Simulation summary

r2SCAN on HSE06 geometries run on wurtzite GaN [P63mc], gold replacing gallium (Au_{Ga}), charge 0, spin 1, about Cs symmetry, nucleus: Ga with 4 N at 1.93 to 1.95 Å, 3.34 Å from the atom with the most spin (remark: the ground state is unsure; the isotropic part lacks core polarization; in a test radical the isotropic part was over 25% off the all-electron value) finished: ⁶⁹Ga isotropic hyperfine coupling = -23.0 MHz, Ga-69 dipolar hyperfine constant A_dip (A∥ = A_iso + 2A_dip) = 0.84 MHz
r2SCAN on HSE06 geometries run on monoclinic Ga2O3, oxygen divacancy (V_{O}–V_{O}), charge +1, spin 1/2, on the O site with 3 Ga at a mean 1.91 Å and the O site with 3 Ga at a mean 1.87 Å, about C1 symmetry, nucleus: Ga with 5 O at 1.90 to 2.03 Å, 3.57 Å from the atom with the most spin (remark: this charge is never the stable one; the isotropic part lacks core polarization; in a test radical the isotropic part was over 25% off the all-electron value) finished: ⁶⁹Ga isotropic hyperfine coupling = 208 MHz, Ga-69 dipolar hyperfine constant A_dip (A∥ = A_iso + 2A_dip) = 11.5 MHz
PBEsol on HSE06 geometries run on zinc-blende GaAs, gallium-boron pair (Ga_{As}–B_{Ga}), charge -1, spin 1/2, about Cs symmetry, nucleus: Ga with 1 Ga at 2.43 Å and 3 As at 2.48 to 2.50 Å, 2.43 Å from the atom with the most spin (remark: rough, as it's sensitive to the k-mesh; the isotropic part lacks core polarization) finished: ⁶⁹Ga isotropic hyperfine coupling = -43.0 MHz, Ga-69 dipolar hyperfine constant A_dip (A∥ = A_iso + 2A_dip) = 0.31 MHz
PBEsol on HSE06 geometries run on zinc-blende GaP [F-43m], Ga on P's site, charge -1, spin 1/2, about Cs symmetry, nucleus: Ga with 1 Ga at 2.36 Å and 3 P at 2.36 to 2.40 Å, 2.36 Å from the atom with the most spin, mean of 2 alike (remark: the isotropic part lacks core polarization) finished: ⁶⁹Ga isotropic hyperfine coupling = 63.6 MHz, Ga-69 dipolar hyperfine constant A_dip (A∥ = A_iso + 2A_dip) = 9.35 MHz